First-principles data

When CB electrons in indium molybdenum selenide InMo$_3$Se$_3$ (space group P6$_3$/m) is calculated with HSE06 + SOC, the thermoelectric power (TEP) at 900 K with doping of 1e+18 per cubic centimetre is -1 uV/K, the thermoelectric power (TEP) at 900 K with doping of 1e+19 per cubic centimetre is -1 uV/K, the thermoelectric power (TEP) at 900 K with doping of 1e+20 per cubic centimetre is -2 uV/K and the thermoelectric power (TEP) at 900 K with doping of 1e+21 per cubic centimetre is -26 uV/K. We ran HSE06 + SOC on CB electrons in hafnium zirconium selenide Hf$_2$ZrSe$_6$ (space group C2/m) and found that its thermoelectric power (TEP) at 900 K with doping of 1e+18 per cubic centimetre is -312 uV/K, its thermoelectric power (TEP) at 900 K with doping of 1e+19 per cubic centimetre is -466 uV/K, its thermoelectric power (TEP) at 900 K with doping of 1e+20 per cubic centimetre is -280 uV/K and its thermoelectric power (TEP) at 900 K with doping of 1e+21 per cubic centimetre is -108 uV/K. We ran HSE06 + SOC on electrons in antiperovskite Ba3SnO (space group Pm-3m) and found that its thermoelectric power (TEP) at 900 K with doping of 1e+18 per cubic centimetre is 26 uV/K, its thermoelectric power (TEP) at 900 K with doping of 1e+19 per cubic centimetre is 11 uV/K, its thermoelectric power (TEP) at 900 K with doping of 1e+20 per cubic centimetre is -91 uV/K and its thermoelectric power (TEP) at 900 K with doping of 1e+21 per cubic centimetre is -94 uV/K. We ran HSE06 + SOC on holes in the valence band of scheelite-type silver periodate and found that its thermoelectric power (TEP) at 900 K with doping of 1e+18 per cubic centimetre is 829 uV/K, its thermoelectric power (TEP) at 900 K with doping of 1e+19 per cubic centimetre is 639 uV/K, its thermoelectric power (TEP) at 900 K with doping of 1e+20 per cubic centimetre is 440 uV/K and its thermoelectric power (TEP) at 900 K with doping of 1e+21 per cubic centimetre is 242 uV/K.